hydroxylated (010) surface of β-Ga₂O₃ with terminal and bridging OH densities of 5.8 and 5.8 nm⁻², respectively, reaction O-H* + InCp → O-In* + CpH (first ligand exchange), 1.37 nm² surface cell by transition-state theory on r2SCAN+rVV10 (remark: this method missed its lab check on barriers) => log10 of the reaction rate per free site in s⁻¹ from the gas at 1 Torr and 100 °C 3.7, log10 of the reaction rate per free site in s⁻¹ from the gas at 1 Torr and 200 °C 3.3, log10 of the reaction rate per free site in s⁻¹ from the gas at 1 Torr and 300 °C 3.0, log10 of the reaction rate per free site in s⁻¹ from the gas at 1 Torr and 400 °C 2.9, log k (base 10, s⁻¹) referenced to the adsorbed state, T = 100 °C 6.1, log k (base 10, s⁻¹) referenced to the adsorbed state, T = 200 °C 7.5
fluorinated monoclinic HfO2(-111), with 18.3 F per nm², ligand transfer F* + AlCl(CH3)2 → Cl* + AlF(CH3)2, which hands Cl to a top Hf atom (originally bonded to 5 F and 3 O), 1.31 nm² cell by transition-state theory on r2SCAN+rVV10 (remark: this method missed its lab check on barriers; a lower path may exist; the products lie above the transition state; the starting site has a lower form; the surface is metastable, as it has a lower form) => log10 of the reaction rate per free site (s⁻¹) from the gas at 1 Torr and 350 °C 4.2, common logarithm of the elementary-step rate constant in s⁻¹ at 150 °C, referenced to the adsorbed state 3.5, common logarithm of the elementary-step rate constant in s⁻¹ at 250 °C, referenced to the adsorbed state 5.2, common logarithm of the elementary-step rate constant in s⁻¹ at 350 °C, referenced to the adsorbed state 6.3
Cl-terminated Si(001)-(2×1), reaction P(SiH3)3(g) + Cl* → P(SiH3)2* + SiH3Cl(g) (exchange with a surface group; the two bonds swap partners) at a surface Ge atom next to Ge, 2.36 nm² surface cell by transition-state theory on ωB97M-V//r2SCAN+rVV10 (remark: not checked against measurements) => log10 of the reaction rate per free site in s⁻¹ from the gas at 1 Torr and 400 °C -5.7, log10 of the reaction rate per free site in s⁻¹ from the gas at 1 Torr and 600 °C -4.6, log10 of the reaction rate per free site in s⁻¹ from the gas at 1 Torr and 800 °C -4.0, log10 of the reaction rate per free site in s⁻¹ from the gas at 1 Torr and 1000 °C -3.5, log k (base 10, s⁻¹) referenced to the adsorbed state, T = 400 °C 3.0, log k (base 10, s⁻¹) referenced to the adsorbed state, T = 600 °C 4.5
β-phase Si₃N₄ (0001) surface functionalized with NH₂ at 6.0 groups/nm² and NH at 6.0 groups/nm², etch step (*N)2(*NH)Si(OCH3) + HF(g) → (*N)2(*NH)SiF + CH3OH(g) (HF replacing OCH3), 1.50 nm² surface cell by transition-state theory on HSE06-D3(BJ)//r2SCAN+rVV10 with a CCSD(T) cluster correction (remark: r2SCAN+rVV10 missed its lab check on barriers) => log10 of the reaction rate per free site in s⁻¹ from the gas phase at 1 Torr and 25 °C -23.4, log10 of the reaction rate per free site in s⁻¹ from the gas phase at 1 Torr and 250 °C -12.3, log10 of the reaction rate per free site in s⁻¹ from the gas phase at 1 Torr and 600 °C -6.4, decadic logarithm of the barrier-crossing rate constant in s⁻¹ from the adsorbed state at 25 °C -22.6, decadic logarithm of the barrier-crossing rate constant in s⁻¹ from the adsorbed state at 250 °C -7.5, decadic logarithm of the barrier-crossing rate constant in s⁻¹ from the adsorbed state at 600 °C 0.5
Ge(001)-(2×1):Cl surface, apart from the reacting sites, reaction SiH2Cl2(g) → SiHCl2* + H* (dissociative adsorption) at the two atoms of one dimer (bare Ge and bare Ge), 2.56 nm² surface cell by transition-state theory on r2SCAN+rVV10 (remark: this method missed its lab check on barriers) => log10 of the reaction rate per free site in s⁻¹ from the gas at 1 Torr and 300 °C 0.1, log10 of the reaction rate per free site in s⁻¹ from the gas at 1 Torr and 400 °C 0.2, log10 of the reaction rate per free site in s⁻¹ from the gas at 1 Torr and 500 °C 0.4, log k (base 10, s⁻¹) referenced to the adsorbed state, T = 300 °C 5.6, log k (base 10, s⁻¹) referenced to the adsorbed state, T = 400 °C 6.6, log k (base 10, s⁻¹) referenced to the adsorbed state, T = 500 °C 7.3
bare Cu(111) facet, reaction H2 → H* + H* (dissociative adsorption), 0.88 nm² surface cell by transition-state theory on r2SCAN+rVV10 (remark: this method missed its lab check on barriers) => log10 of the reaction rate per free site in s⁻¹ from the gas at 1 Torr and 100 °C 0.4, log10 of the reaction rate per free site in s⁻¹ from the gas at 1 Torr and 200 °C 1.2, log10 of the reaction rate per free site in s⁻¹ from the gas at 1 Torr and 300 °C 1.8, log10 of the reaction rate per free site in s⁻¹ from the gas at 1 Torr and 400 °C 2.2
α-cristobalite SiO2(101) with 4.9 single silanols per nm², reaction O-WCl4* + SiH4 → O-WHCl3* + SiH3Cl (ligand swap with a co-reactant; following O-H* + WCl5 → O-WCl4* + HCl; the grafted W is bonded to one O and one OH of the surface), 1.63 nm² cell by transition-state theory on r2SCAN+rVV10 (remark: not checked against measurements) => log10 of the reaction rate per free site in s⁻¹ from the gas at 1 Torr and 100 °C -4.9, log10 of the reaction rate per free site in s⁻¹ from the gas at 1 Torr and 200 °C -3.2, log10 of the reaction rate per free site in s⁻¹ from the gas at 1 Torr and 300 °C -2.0, log10 of the reaction rate per free site in s⁻¹ from the gas at 1 Torr and 400 °C -1.1, log k (base 10, s⁻¹) referenced to the adsorbed state, T = 100 °C 0.7, log k (base 10, s⁻¹) referenced to the adsorbed state, T = 200 °C 3.2
Si(100)-(2×1), with one H on each dimer atom, etch step (*Si)2(*SiH)SiH + CF2(g) → (*Si)(*SiH)SiH-CF2-*Si (CF2 inserting into the Si-Si back bond), 1.18 nm² cell by transition-state theory on rev-vdW-DF2//r2SCAN+rVV10 (remark: r2SCAN+rVV10 missed its lab check on barriers) => log10 of the reaction rate per free site (s⁻¹) from the gas at 1 Torr and 25 °C -0.4, log10 of the reaction rate per free site (s⁻¹) from the gas at 1 Torr and 250 °C 0.2, log10 of the reaction rate per free site (s⁻¹) from the gas at 1 Torr and 600 °C 0.7, common logarithm of the elementary-step rate constant in s⁻¹ at 25 °C, referenced to the adsorbed state 7.7